(11-20)-oriented 2H-SiGe surface, 3.9 Å layer with hydrogen surface passivation / r2SCAN / electron affinity: 2.43 eV
PbSnBr6 (space group R3, #146), 2D sheet, 1 ML / PBE (remark: doubtful) / electron affinity: 5.17 eV
(110)-oriented BaSrO2 surface (space group P4/mmm, #123), 13.6 Å thick / PBE / electron affinity: 1.10 eV
BiSbTe3 (space group R-3m, #166), 2D sheet, 1 ML / LDA / electron affinity: 4.55 eV
hafnium silicate (HfSiO4) (space group Cmmm, #65), (010) surface plane, 13.1 Å thick / HSE06@PBE / electron affinity: 5.01 eV
Ba2S3 (space group I41md), (110) surface, 8.3 Å film / optB88-vdW / electron affinity: 2.52 eV
rock-salt PbSe (space group Fm-3m), (001) surface, 9.3 Å film / HSE06@PBE / electron affinity: 3.59 eV; vs lab value: PbSe (Fm-3m): electron affinity = 4.2 eV
(100)-oriented Ge5Sn surface (space group I-4m2, #119), 6.2 Å layer with hydrogen surface passivation / PBEsol / electron affinity: 3.63 eV
aluminium phosphate (AlPO4) (space group P21, #4), (001) surface plane, 4.5 Å thick / PBEsol / electron affinity: 2.80 eV
(001)-oriented rock salt lithium chloride surface, 5.1 Å thick / LDA / electron affinity: 1.46 eV
shcherbinaite (vanadium(V) oxide), (010) surface plane, 5.8 Å thick / r2SCAN / electron affinity: 5.17 eV; vs lab value: V2O5 (Pmmn): electron affinity = 6.46 eV
(001)-oriented rock salt scandium nitride surface (space group Fm-3m, #225), 13.5 Å thick / PBE / electron affinity: 3.55 eV
low quartz (silica), (0001) surface plane, 9.1 Å thick / r2SCAN+D4 / electron affinity: 4.29 eV; vs lab value: SiO2 (amorphous): electron affinity = 0.9 eV (300 K, approximate)
(10-10)-oriented wurtzite aluminum nitride surface, 10.8 Å thick / LDA / electron affinity: 3.14 eV; vs lab value: AlN (wurtzite, P63mc): electron affinity = 1.9 eV (298 K)
wurtzite ZnO (space group P63mc), (10-10) surface, 5.6 Å film / HSE06@PBE / electron affinity: 4.37 eV; vs lab value: electron affinity = 4.6 eV (single crystal, (10-10) face, sputtered and annealed, extrapolated to time zero after annealing, ARUPS)
BiVO4 (space group P4/nbm), (100) surface, 5.6 Å film / PBEsol / electron affinity: 5.11 eV
(110)-oriented zinc blende gallium antimonide surface (space group F-43m, #216), 4.3 Å thick / PBE / electron affinity: 3.62 eV; vs lab value: electron affinity = 4.06 eV (single crystal, (110) face, photoelectric threshold minus gap)
MgSnAs2 (space group R3m), (11-20) surface, 4.3 Å film / PBE / electron affinity: 4.13 eV
Ga4AlAs5 (space group Imm2), (100) surface, 4.0 Å film / HSE06@PBE / electron affinity: 3.38 eV
(11-20)-oriented Cd2SSe surface (space group P3m1, #156), 8.6 Å thick / revTPSS / electron affinity: 4.16 eV
3R-MoS2 (space group R3m), sheet, 3 layers / HSE06@PBE (remark: doubtful) / electron affinity: 3.98 eV; vs lab value: MoS2 (P63/mmc): electron affinity = 4 eV
(11-20)-oriented MgCdS2 surface (space group R-3m, #166), 15.2 Å thick / LAK / electron affinity: 3.95 eV
(010)-oriented K2AgTaS4 surface (space group Fddd, #70), 6.8 Å thick / LAK / electron affinity: 2.42 eV
GeSi2C2Sn (space group Cm), (010) surface, 3.4 Å film / PBE / electron affinity: 3.59 eV
(11-20)-oriented RbKGeF6 surface (space group P3m1, #156), 8.8 Å thick / HSE06@PBE / electron affinity: 2.31 eV
wurtzite GaAs (space group P63mc), (11-20) surface, 10.1 Å film / HSE06@PBE / electron affinity: 3.77 eV; vs lab value: GaAs (cubic, F-43m): electron affinity = 4.07 eV
(11-20)-oriented Al2PAs surface (space group P3m1, #156), 9.9 Å thick / PBE+D3(BJ) / electron affinity: 3.89 eV
(001)-oriented orthorhombic lanthanum gallate surface (space group Pnma, #62), 8.3 Å thick / PBE+D3 / electron affinity: 3.34 eV
(010)-oriented In4GaAs2Sb3 surface (space group Cm, #8), 4.4 Å thick / HSE06 / electron affinity: 3.48 eV
BaCO3 (space group R3m), (11-20) surface, 8.1 Å film / PBE / electron affinity: 1.24 eV
(100)-oriented TlSe-type thallium indium disulfide surface, 15.5 Å thick / r2SCAN / electron affinity: 4.72 eV
(100)-oriented LiBiSeTe surface (space group Pmn21, #31), 6.7 Å thick / r2SCAN / electron affinity: 4.33 eV